Calculated properties

| crystal | space group | system | functional | remark | result |
|---|---|---|---|---|---|
| hexagonal VN (vanadium mononitride) | P$\bar{6}$m2 | W diffusion by exchange with a vacancy, on V's site, paired with a vacancy of V, rich limits set by the pure elements or spontaneous vacancies, ignoring other compounds | DFT (r2SCAN) | this method missed its lab check; diffusion in real samples may be far faster | activation energy of diffusion with equilibrium vacancies, V-rich 7.97 eV; activation energy of diffusion with equilibrium vacancies, N-rich 5.26 eV |
| Sc-substituted wurtzite GaN (41.7% cation-site substitution) | - | (0001) film at -3% biaxial strain, one quasi-random Ga28Sc20N48 cell | r2SCAN+rVV10 | this method missed its lab check | in-plane optical dielectric constant (perpendicular to c) 5.76; out-of-plane optical dielectric constant (parallel to c) 5.95 |
| Ta(NMe2)5 adsorbed on amorphous Si3N4 with 4.3 NH2 and 4.3 NH per nm² | - | coverage 0.86 per nm², intact | rev-vdW-DF2//r2SCAN+rVV10 | not checked against measurements; one small patch, and a learned potential made the glass; the surface is metastable, as it has a lower form | binding energy to the surface (negative if bound) -0.87 eV |
| reaction Ru(CH2CHCHCH2)(PhEt)* → Ru(CH2CHCHCH2)* + PhEt* on Ru(0001) | - | PhEt: ethylbenzene | harmonic transition-state theory on optB88-vdW//rev-vdW-DF2 | the same calculation in rev-vdW-DF2 missed its lab check on barriers | log₁₀ of the forward rate constant k$_{f}$ (s⁻¹) at 200 °C 11.9; log₁₀ of the forward rate constant k$_{f}$ (s⁻¹) at 300 °C 12.1; log₁₀ of the forward rate constant k$_{f}$ (s⁻¹) at 400 °C 12.3; common logarithm of the rate constant of the back reaction in s⁻¹ per site, at 300 °C and unit coverages 3.5; log10 of the reaction probability per incident gas molecule at 300 °C 0.0 |
| cubic Mo (molybdenum) | Im$\bar{3}$m | vacancy (V$_{Mo}$) | DFT-PBEsol | the same calculation in r2SCAN missed its lab check on diffusion in compounds, but not in pure metals | formation energy 3.02 eV |
| clean (010)-oriented NiSi surface (Pnma convention, b shorter than a and c) | - | surface Ni atom (bonded to 4 Si, and to 2 C of the adsorbate; 0.2 Å above the adsorbate-free surface's top heavy atom) beside intact adsorbed MgCp2, coverage 0.89 per nm² | PBEsol ΔSCF on r2SCAN+rVV10 geometries | its lab check passed, but had no case like this; the thin slab distorts; the surface is metastable, as it has a lower form; partly dissociated, with a bond stretched by over 18%; its calibration, in a metal, may not carry over; at best metastable, as a reacted form is lower | Ni 2p3/2 binding energy (referenced to the Fermi level, calibrated to one measured line) 853.01 eV |
| single N-for-O substitution in an amorphous InGaZnO$_{4}$ model obtained by cooling at 270 K ps⁻¹ | - | at an O site originally bonded to Ga at 1.84 Å, Zn at 2.05 Å, In at 2.14 Å, Zn at 2.18 Å | HSE06 (relaxed in HSE06) | a learned potential made the glass; not checked against measurements, and a related check on crystals missed; one site in one model | energy of reaction of ½N$_{2}$ with the oxygen vacancy of charge 0 to give a filled site of charge -1 (Fermi level at the bottom of the conduction band, negative if energetically favourable) -0.20 eV; energy of reaction of ½N$_{2}$ with the oxygen vacancy of charge +2 to give a filled site of charge -1 (Fermi level at the bottom of the conduction band, negative if energetically favourable) -1.44 eV |
| gas-phase dissociation InMe2(NH3) → InMe(NH3) + CH3 | - | - | PBE0-D3(BJ)//ωB97X-D3(BJ) | not checked against measurements | D_0 1.27 eV |
| gas-phase reaction Hf(NiPr2)(OMe)3 → HfH(OMe)3 + iPrN=CMe2 | - | - | CCSD(T)//PBE0-D3(BJ) | not checked against measurements | reaction enthalpy at 298 K 169.2 kJ mol⁻¹ |
| pristine rhodium (111) substrate | - | surface Rh atom (bonded to 9 Rh, and to Ge of the adsorbate; level with the adsorbate-free surface's top heavy atom) beside reacted GeCl4 (split into Ge (on Rh) and 4 × Cl (on Rh)), coverage 1.01 per nm² | r2SCAN on r2SCAN+rVV10 geometries | other products may be lower | Bader charge on Rh in the ground state -0.16 e; Q$_{Bader}$ of Rh (final state, incl. core-hole charge) -0.25 e |
| α-aluminium oxide | R$\bar{3}$c | F hopping between interstitial positions, path: the lowest for long-range travel within one plane, charge +1 | DFT (r2SCAN) | a rival form or path lies close; not checked against measurements | lowest principal value of the migration dipole tensor, P$_{saddle}$ − ⟨P$_{ground}$⟩ with the ground state averaged over its orientations (positive when it dilates the lattice) -7.7 eV; intermediate principal component of the activation elastic dipole, saddle point minus orientation-averaged ground state (positive if it expands the crystal) -4.8 eV; largest principal value of the saddle-point elastic dipole tensor relative to the orientationally averaged ground-state dipole tensor (positive for lattice expansion) 6.7 eV |
| diffusion of the pair of substitutional As and a vacancy on Si sites along the Σ5 (210)[001] symmetric tilt grain boundary in diamond-cubic Si | - | charge 0 | hybrid DFT (HSE06) | not checked against measurements | segregation energy ΔE$_{seg}$ measured from the same defect in the bulk Si lattice (negative = attractive) -1.27 eV |
| freestanding (101)-oriented Hf$_{0.5}$Zr$_{0.5}$O$_{2}$ thin film 8 cation layers thick, cut from the ferroelectric orthorhombic Pca2_1 phase | - | polar axis c, Hf and Zr in alternate planes, with 1 × (O²⁻ added on the positive face and O²⁻ taken off on the negative face) per 37 Å² cell | r2SCAN+rVV10 | not checked against measurements; it may have no barrier to the lower form; only metastable | bulk-normalized polar displacement at the slab center (component along the bulk polarization) 157 %; in-plane cation–anion polar displacement magnitude δ$_{∥}$ at the film center 0.274 Å; polar displacement of cations relative to anions at the film center, toward the positive surface 0.373 Å |
| bare Cu(111) | - | N atom (bonded to 2 C and Si; one of 3 alike) of intact adsorbed SiH(NMe2)3, coverage 1.14 per nm² | r2SCAN ΔSCF on r2SCAN+rVV10 geometries | not checked against measurements | initial-state part of the N 1s shift (relative to N bonded to 2 C and Si in gaseous SiH(NMe2)3, after adding the adsorbate-free surface's work function) 1.72 eV |
| gaseous WO2⁻ | - | doublet, anion of: tungsten dioxide | ωB97M-V//ωB97X-D3(BJ) | - | electronic energy difference E(quartet) − E(doublet) 0.17 eV |
| an O vacancy with added NH near the interface of amorphous Al2O3 on amorphous InGaZnO4 | - | 0.6 Å into the amorphous Al2O3 from interface 1 | TASK | one site in one model; the glass itself may hold the carrier; the passivant doesn't stay bonded at the defect; the same calculation in HSE06 missed its lab check | (+1/0) charge transition level above the a-InGaZnO$_{4}$ VBM 0.59 eV |
| gas-phase reaction SiH2Cl2 → SiH2Cl + Cl | - | - | ωB97M-V//PBE0-D3(BJ) | not checked against measurements | reaction enthalpy at 298 K 467.4 kJ mol⁻¹ |
| Ge adatom on a freestanding 2H-WS$_{2}$ monolayer | - | - | r2SCAN+rVV10 | not checked against measurements | formation energy when neutral (from diamond-structure Ge) 2.89 eV |
| Cu$_{2}$O(100) with 5.6 bridging OH per 100 Å² (model for the native oxide on copper) | - | reaction C4H10O3P* + H2O → BuPO3H2 + OH* at a full inhibitor layer of butylphosphonic acid (bound by BuPO3H2 + OH* → PC4H10O3* + H2O; 5.6 per nm²), 1.43 nm² cell, gas at 10 Pa | transition-state theory on rev-vdW-DF2//r2SCAN+rVV10 | r2SCAN+rVV10 missed its lab check on layers' densities and losses; a higher saddle may lie on the way | Arrhenius activation energy E$_{a}$ with the adsorbed state as initial state, T = 250 °C 1.29 eV; log k (base 10, k in s⁻¹) for the surface reaction from the adsorbed state at 250 °C -2.7; log10 of the back-reaction rate constant in s⁻¹ at 250 °C 9.3; log10 of the reaction probability per impingement at T = 250 °C -16.0 |
| gaseous HfCp2(OEt)2 | - | - | PBE0-D3(BJ) | - | molecular dipole 0.59 D; highest occupied molecular orbital eigenvalue, ε$_{HOMO}$ -6.33 eV; calculated frontier orbital energy gap 6.11 eV; zero-point vibrational correction 811.6 kJ mol⁻¹; S°(298 K) 581 J/(mol K); harmonic vibrational frequency of the most intense IR band 1192 cm⁻¹ |
| aqueous [Pd(NH2OH)2(H2O)2]²⁺ | - | square planar, singlet, ligand bound by 2 amine N, protonated at O on N ×2; ligand, in any protonation state: hydroxylamine | ωB97M-V/SMD//B3LYP-D4 with no outer waters | - | IAO-derived charge on the palladium atom 0.95 e; mean IAO group charge of a coordinated NH$_{2}$OH unit 0.35 e; mean IAO charge of the aqua ligands 0.18 e; IAO partial charge of the most positively charged hydrogen atom 0.450 e |
| α-cristobalite SiO$_{2}$ (101) with silanol number α$_{OH}$ = 4.9 nm⁻² (single silanols) | - | O atom (in a molecule with no bond to the surface; bonded to H and P; donating an H bond to O; one of 2 alike) of intact adsorbed BuPO3H2, coverage 0.61 per nm² | HSE06 ΔSCF on r2SCAN+rVV10 geometries | its lab check passed, but had no case like this | O 1s XPS binding energy referred to the vacuum level of the surface before adsorption and calibrated to a single measured peak 538.67 eV; E$_{B}$(O 1s) − E$_{B}$(substrate O 1s) 0.72 eV |
| reaction [In(C$_{6}$H$_{4}$O$_{2}$)(H$_{2}$O)$_{4}$]⁺ + C$_{6}$H$_{4}$O$_{2}$²⁻ ⇌ [In(C$_{6}$H$_{4}$O$_{2}$)$_{2}$(H$_{2}$O)$_{2}$]⁻ + 2 H$_{2}$O in aqueous solution | - | ligand, in any protonation state: catecholate | ωB97M-V/SMD//B3LYP-D4 with 12 explicit outer waters | this method missed its lab check; the method's mean absolute error on like measurements is 1.8 log units | lg K for complex formation at 25 °C 15.0; standard-state reaction Gibbs free energy (25 °C) -85.7 kJ mol⁻¹ |
| isolated neutral Co–Ru atom pair | - | lowest electronic state found, classical scattering by the repulsive part of the potential, Ru striking Co at rest, by laboratory energy | scalar-relativistic r2SCAN | not checked against measurements | nuclear stopping cross-section S$_{n}$(E) at E = 271 eV 461 eV Å²; nuclear stopping cross-section S$_{n}$(E) at E = 814 eV 901 eV Å²; nuclear stopping cross-section S$_{n}$(E) at E = 2715 eV 1730 eV Å²; nuclear stopping cross-section S$_{n}$(E) at E = 8145 eV 2810 eV Å² |